Simulation summary

gas-phase ligand-exchange reaction ZrF4 + AlCl3 → ZrClF3 + AlCl2F | CCSD(T)//ωB97X-D3(BJ) (remark: not checked against measurements) | enthalpy of reaction at 298 K -5.1 kJ/mol
gas-phase reaction cyclo[C(CH3)CH2CH2CH2CH] → MeCpH + H2, MeCpH: 1-methylcyclopentadiene | RPBE//PBE0-D3(BJ) (remark: not checked against measurements) | reaction enthalpy at 298 K 81.7 kJ/mol